Crystal	Space group	System	Functional	Remark	Specific surface energy [J m-2]
monoclinic Hg2ZnSeTe2(010)	Cm	thickness t = 4.4 Å	MS1	doubtful: it includes the strain energy of another functional's geometry	0.11
tetragonal Ca3Ag2(100)	P4/mbm	thickness t = 4.0 Å	HSE06	doubtful: it includes the strain energy of another functional's geometry	0.67
Nb6Mo5Pt	Immm	(001) surface, 13.5 Å film	PET-OMat-S (machine-learned potential)	-	2.74
monoclinic InHBr(110)	C2/m	thickness t = 12.7 Å	optB88-vdW	doubtful: it includes the strain energy of another functional's geometry	0.18
monoclinic LuH2O2Cl(010)	P21/m	thickness t = 6.9 Å	r2SCAN+D3(BJ)+SOC	doubtful: it includes the strain energy of another functional's geometry	0.74
rhombohedral Ta3TiC4(11-20)	R-3m	thickness t = 6.2 Å	r2SCAN	-	3.62
alpha2-trititanium aluminide(10-11)	-	thickness t = 6.7 Å	EAM (force field)	-	1.55
tetragonal AgCuZn2(100)	I-4m2	thickness t = 5.6 Å	HSE06	doubtful: it includes the strain energy of another functional's geometry	1.09
trigonal TaV3Ga2C2(11-20)	P3m1	thickness t = 4.4 Å	r2SCAN	-	2.58
CoCu2	P-6m2	(11-20) surface, 7.4 Å film	r2SCAN+rVV10	doubtful: it includes the strain energy of another functional's geometry	2.33
monoclinic Pd2Au5Ag2(001)	C2/m	thickness t = 8.1 Å	HISS	doubtful: it includes the strain energy of another functional's geometry	1.12
rutile tin dioxide(101)	-	thickness t = 10.7 Å	HSE06	-	1.62
cubic VW(110)	Fd-3m	thickness t = 8.7 Å	r2SCAN	-	3.11
tetragonal YAuO(100)	P4/nmm	thickness t = 9.5 Å	r2SCAN+rVV10	-	1.26
tetragonal Ti2Al3(110)	P4/m	thickness t = 4.4 Å	HSEsol	doubtful: it includes the strain energy of another functional's geometry	2.47
tetragonal TiZn(101)	P4/mmm	thickness t = 18.0 Å	PET-MAD-S 1.6 (machine-learned potential)	-	1.91
hexagonal Sc6WSb2(10-10)	P-62m	thickness t = 19.6 Å	mBEEF	doubtful: it includes the strain energy of another functional's geometry	0.99
CaLa4Zn5	P4/mmm	(110) surface, 10.4 Å film	PET-MAD-S 1.6 (machine-learned potential)	-	0.80
tetragonal Hf4CN3(110)	P4/mmm	thickness t = 4.5 Å	HSE12s	doubtful: it includes the strain energy of another functional's geometry	1.80
tetragonal Sr4Ag(001)	I4/m	thickness t = 4.0 Å	HSE03	doubtful: it includes the strain energy of another functional's geometry	0.42
tetragonal Pd4Te(001)	P-421c	thickness t = 8.6 Å	vdW-DF2	doubtful: it includes the strain energy of another functional's geometry	0.57
Sc2ZrAl5	I4/mmm	(100) surface, 8.2 Å film	mBEEF	doubtful: it includes the strain energy of another functional's geometry	1.33
Nb4WGe3	I4/mcm	(100) surface, 10.0 Å film	PET-OMat-S (machine-learned potential)	-	2.22
Ta2Ti3C5	Immm	(010) surface, 8.7 Å film	r2SCAN	-	1.72
tetragonal ZrTiSi(100)	P4/nmm	thickness t = 3.8 Å	r2SCAN	-	2.22
orthorhombic Ca2AgN(001)	Cmcm	thickness t = 14.6 Å	HISS	doubtful: it includes the strain energy of another functional's geometry	0.60
rhombohedral Ti2Ni3Cu3(10-10)	R32	thickness t = 5.9 Å	HISS	doubtful: it includes the strain energy of another functional's geometry	2.24
tetragonal SrAg2Al2(110)	P4/nmm	thickness t = 6.6 Å	HSE12s	doubtful: it includes the strain energy of another functional's geometry	0.84
CrAg8	I4/mmm	(001) surface, 4.1 Å film	PBEsol	-	1.20
RuRh3Co2	P3m1	(11-20) surface, 7.9 Å film	MACE-MPA-0 (machine-learned potential)	-	2.46
tetragonal MgPt5Pd2(100)	I4/mmm	thickness t = 3.9 Å	HSE06	doubtful: it includes the strain energy of another functional's geometry	1.92
rhombohedral InGa3BP5(11-20)	R3m	thickness t = 5.7 Å	rev-vdW-DF2	doubtful: it includes the strain energy of another functional's geometry	0.71